First-principles data

Q: What does DD-r2SCAN give for B on Si's site next to P on Si's site in 3C-SiC in F-43m (in its lowest form at each charge) (remark: not checked against measurements)?
A: The defect relaxation volume for q = 0 is -8.9 Å^3, the lowest (most negative or least positive) strain derivative of the formation energy among defect orientations, (001) biaxial tension, q = 0 is 173 meV/%, the (dE_f/dε_∥)_max over orientations, (001) biaxial strain, tension positive, q = 0 is 178 meV/%, the dE_f/dε for uniaxial stress ∥ [110] (ε > 0 in tension, q = 0, min. over orientations) is 89 meV/% and the dE_f/dε for uniaxial stress ∥ [110] (ε > 0 in tension, q = 0, max. over orientations) is 95 meV/%.